| Crystal | Case | Theory | Remark | Result |
|---|---|---|---|---|
| the reaction CH2* → CH* + H* on Si-terminated TaSi2(10-12) precovered with 15.7 Si per nm² | 1.53 nm² cell | harmonic transition-state theory on rev-vdW-DF2 | this method missed its lab check on clean surfaces' barriers; the surface itself rearranges; the layer rearranges into a higher form than its reference, and a lower one may exist; an adsorbed state may be short-lived; the layer has a lower arrangement that the search missed; the barrier may be too high, as the path starts above the reactants' lowest state; the layer is metastable; only an estimate, as no saddle converged | log10 of the backward rate constant in s⁻¹ (300 °C, per site at unit coverages) 0.7 |
| SiBrI(ads) → SiI(ads) + Br(ads) on C54-TiSi₂(131) (Si/Ti termination, a < b < c) | - | harmonic transition-state theory on optB88-vdW//rev-vdW-DF2 | the same calculation in rev-vdW-DF2 missed its lab check on barriers; further bonds break past the saddle | log10 of the backward rate constant in s⁻¹ (300 °C, per site at unit coverages) 6.8 |
| SiH₃CH₃* → CH₃* + SiH₃* on Cl-precovered, Si-terminated NiSi₂(111) (9.5 Cl/nm²) | surface cell area 1.15 nm² | harmonic transition-state theory on r2SCAN+rVV10//rev-vdW-DF2 | the same calculation in rev-vdW-DF2 missed its lab check on clean surfaces' barriers; the surface itself rearranges; the layer rearranges into a higher form than its reference, and a lower one may exist; the barrier may be too high, as the path starts above the reactants' lowest state | log10 of the backward rate constant in s⁻¹ (300 °C, per site at unit coverages) -5.8 |
| surface reaction CH₃C(CH₂)CH₃* → CH₃C(CH₂)CH₂* + H* over θ-CuAl₂(101) (Al/Cu termination) | - | harmonic transition-state theory on r2SCAN+rVV10//rev-vdW-DF2 | the same calculation in rev-vdW-DF2 missed its lab check on barriers; the surface itself rearranges | log10 of the backward rate constant in s⁻¹ (300 °C, per site at unit coverages) 7.4 |
| reaction Ir(cyclo[CH₂CHCHCHCHCH])(MeCp)* → Ir(MeCp)* + cyclo[CH₂CHCHCHCHCH]* on Ir(100) | - | harmonic transition-state theory on rev-vdW-DF2 | this method missed its lab check on barriers; the barrier may be too low, as DFT didn't follow the whole path | log10 of the backward rate constant in s⁻¹ (300 °C, per site at unit coverages) 0.4 |
| the reaction SiH2Cl2* → SiHCl2* + H* on Ru/Si-terminated CsCl-type RuSi(110) precovered with 14.4 Si per nm² | 0.97 nm² cell | harmonic transition-state theory on optB88-vdW//rev-vdW-DF2 | the same calculation in rev-vdW-DF2 missed its lab check on clean surfaces' barriers; the surface itself rearranges | log10 of the backward rate constant in s⁻¹ (300 °C, per site at unit coverages) 1.4 |
| Rh(CH₂CHCH₂)(CO)₂* + O* → Rh(CH₂CHCH)(CO)₂* + OH* step on the (111) surface of Rh | - | harmonic transition-state theory on rev-vdW-DF2 | this method missed its lab check on barriers; a ligand is bound by another atom than usual | log10 of the backward rate constant in s⁻¹ (300 °C, per site at unit coverages) 2.2 |
| the reaction SiF3N(CH3)2* → SiF2N(CH3)2* + F* on Si-terminated HfSi(210) (axes b < c < a) | - | harmonic transition-state theory on RPBE//rev-vdW-DF2 | the barrier may be too low, as DFT didn't follow the whole path; DFT didn't follow the whole path | log10 of the backward rate constant in s⁻¹ (300 °C, per site at unit coverages) 1.2; log10 of the reaction probability per collision from the gas (300 °C) -11.4 |
| breakdown of Co(CH₂CHCH₂)(CO)₃ already adsorbed on Co/Si-terminated CoSi₂(110) into Co(CO)₃* and CH₂CHCH₂* | - | harmonic transition-state theory on r2SCAN+rVV10//rev-vdW-DF2 | the same calculation in rev-vdW-DF2 missed its lab check on barriers; the path may rise further; only an estimate, as no saddle converged; further bonds break past the saddle | log10 of the backward rate constant in s⁻¹ (300 °C, per site at unit coverages) -14.1; log10 of the reaction probability per collision from the gas (300 °C) -0.9 |
| the reaction SiCl2* → SiCl* + Cl* on Sc/Si-terminated ScSi(010) (axes c < a < b) | - | harmonic transition-state theory on rev-vdW-DF2 | this method missed its lab check on barriers; a bond is so stretched that an adsorbate may be little more than its pieces; the saddle is mainly another motion than the bond's breaking | log10 of the backward rate constant in s⁻¹ (300 °C, per site at unit coverages) 2.2 |
| elementary step CH₃CH₂OH* → CH₃CH₂O* + H* on EtCp-covered Mo(110) (2.3 EtCp nm⁻²) | surface cell area 1.75 nm² | harmonic transition-state theory on RPBE//rev-vdW-DF2 | - | log10 of the backward rate constant in s⁻¹ (300 °C, per site at unit coverages) -0.8 |
| the reaction Ru(CH2CHCHCH2)(PhEt)* + O* → Ru(PhEt)* + CH2CHCHCH2O* on Ru(10-11) | PhEt: ethylbenzene | harmonic transition-state theory on optB88-vdW//rev-vdW-DF2 | the same calculation in rev-vdW-DF2 missed its lab check on barriers; the barrier may be far too high, as the path may not begin at the reactant's lowest pose; an earlier saddle may be higher | log10 of the backward rate constant in s⁻¹ (300 °C, per site at unit coverages) 1.6 |